DFT results

hexagonal PtPdGe in P6̄2m by PBEsol -> density of states within about 0.4 eV of the Fermi level 0.211 states/eV per atom
CrB-type CaSi, neutral oxygen interstitial, cell size N_atoms = 32 by PBE -> density of states within about 0.4 eV of the Fermi level 0.383 states/eV per atom
hexagonal ZrMoN₂ in P6̄m2 by PBE -> density of states within about 0.4 eV of the Fermi level 0.284 states/eV per atom
Nb4AsP3 in C2 by rSCAN -> density of states within about 0.4 eV of the Fermi level 0.235 states/eV per atom